At the DFT-PBEsol level, In2Ga4ScAlO12 (P1) shows a calculated density of 5.728 g/cm³, a mean nearest-neighbor separation of 1.917 Å, a unit-cell edge length a of 6.188 Å, a cell length b of 6.222 Å, a lattice parameter c of 6.971 Å and an average nearest-neighbor distance around Al (CN = 6) of 1.975 Å. At the DFT (LDA) level, Al2InGaTe2Se2 (C2) (remark: doubtful: it includes the strain energy of another functional's geometry) shows a mixing energy relative to In3GaTe2Se2 and Al3GaTe2Se2 in the C2 structure of -53.10 meV per atom. According to DFT-r2SCAN, the LuAgSe2(001) surface (P212121) (13.4-Å-thick slab) has a mean nearest-neighbor separation of 2.642 Å, a slab thickness d between the centres of the outermost atoms of 13.20 Å and a shortest interatomic distance of 2.517 Å. According to DFT-PBEsol, La_Sr in BaSrGa3Al (P3m1) (site fraction 1/4) has a unit-cell edge length a of 4.382 Å, a lattice parameter c of 9.689 Å, a ⟨d_NN⟩ (dopant site, 12-fold coordination) of 3.392 Å and a volume change per atom of -1.262 %. At the DFT-r2SCAN level, V_Si^0 (next to 1 Ge and 3 Si) in Si4Ge3Sn (P3m1) (32-atom supercell) shows an average outward displacement of the defect's nearest neighbors of -0.567 Å and a displacement d_max of the most displaced host atom of 2.233 Å. At the DFT-PBE level, N_O (site 2 of 5) in GeSiO4 (C2) (site fraction 1/24) shows a calculated largest gap near E_F of 2.480 eV. According to DFT-PBE, As_Si in NaAlSi (Cmme) (1-in-8 doping, with -1% equibiaxial strain parallel to (110)) has an energy of substitution of -0.87 eV. At the optB86b-vdW level, a free-standing 2D crystal of 1T-TiTe2 (1 layer thick) (remark: doubtful: it includes the strain energy of another functional's geometry) shows a formation energy from the elements of -0.61 eV per atom.